DFT results

| crystal | space group | case | functional | remark | result |
|---|---|---|---|---|---|
| platinum dialuminide | Fm-3m | cubic fluorite phase, [221] tensile loading, zero lateral and shear stresses | DFT (r2SCAN) | - | transverse strain (perpendicular to the load and to [1-10], at 1% tensile strain) -0.4 %; transverse strain (perpendicular to the load and to [1-10], at 2.5% tensile strain) -1.0 %; transverse strain (perpendicular to the load and to [1-10], at 5% tensile strain) -2.0 %; transverse strain (perpendicular to the load and to [1-10], at 7.5% tensile strain) -3.1 %; transverse strain (perpendicular to the load and to [1-10], at 10% tensile strain) -5.1 % |
| the reaction Ir(Me-amd)(CO)2* → Ir(Me-amd)(CO)* + CO* on Ir(111) precovered with 6.2 CH3 per nm² | - | 1.61 nm² cell, Me-amd: N,N'-dimethylacetamidinate | harmonic transition-state theory on optB88-vdW//rev-vdW-DF2 | the same calculation in rev-vdW-DF2 missed its lab check on clean surfaces' barriers; may be too fast, as any rise to the separated fragments isn't counted | log10 of the forward rate constant in s⁻¹ (200 °C) 10.1; log10 of the forward rate constant in s⁻¹ (300 °C) 10.7; log10 of the forward rate constant in s⁻¹ (400 °C) 11.2; log10 of the reaction probability per collision from the gas (300 °C, if the layer doesn't block it) 0.0 |